{"compound": "SiCl(ads) on Si-precovered Mo(110) with an Si areal density of 14.3 × 10^14 cm⁻²", "system": "slab cell with a surface area of 1.12 nm²", "method": "rev-vdW-DF2", "remark": "this method missed its lab check on clean surfaces; an adsorbed state may be short-lived", "ΔΔE_ads vs. clean surface (positive = weaker binding) [eV]": 1.26}
{"compound": "HI(ads) on I-precovered Ru(0001) with an I areal density of 5.9 × 10^14 cm⁻²", "system": "slab cell with a surface area of 1.02 nm²", "method": "RPBE//rev-vdW-DF2", "remark": "the same calculation in rev-vdW-DF2 missed its lab check on clean surfaces; an adsorbed state may be short-lived", "ΔΔE_ads vs. clean surface (positive = weaker binding) [eV]": 0.34}